According to PBEsol on HSE06 geometries, Ca at the Al position complexed with C at the Al position in sapphire (alumina) (charge -3, spin 1/2, about C1 symmetry, nucleus: C with 2 O at 1.41 to 1.46 Å, 1 Al at 2.04 Å and 1 Ca at 2.75 Å, part of the defect and with the most spin) has an isotropic ¹³C hyperfine coupling constant of 261 MHz, an axial component b of the carbon-13 hyperfine tensor (A∥ = a + 2b) of 77.8 MHz and a local spin population from Voronoi analysis of 0.694 electrons.
At the DD-RSH-CAM level, Sc at the Ta position in ferroelectric lithium tantalate (remark: less sure for a partly filled d or f shell) shows a (+3/+4) transition level above the valence band of 1.14 eV, a (+3/+4) transition level below the conduction band of 5.40 eV, a (+1/+3) transition level above the valence band of 1.89 eV and a (+1/+3) transition level below the conduction band of 4.65 eV.
According to HSE, In at the Ga position complexed with Fe at the Ga position in monoclinic gallium oxide (charge 0, spin 5/2, on the Ga site with 6 O at a mean 2.00 Å and the Ga site with 6 O at a mean 2.00 Å, about C1 symmetry, nucleus: O with 2 Ga at 1.84 Å and 1 Fe at 1.97 Å, 1.97 Å from the atom with the most spin) has an atomic p spin population ρ<sub>p</sub> (PAW sphere) of 0.079 electrons.
According to r²SCAN+rVV10 with HSE06 band edges, Gd at the Mo position in 2H-molybdenum diselenide [P6<sub>3</sub>/mmc, No. 194] (atoms exchanged with reservoirs of the pure elements) (remark: the guest's 4f shell is frozen; not checked against measurements) has a formation energy (E<sub>F</sub> = E<sub>g</sub>/2) of -0.03 eV and an energetically most favorable charge state, Fermi level halfway between VBM and CBM of -1 e.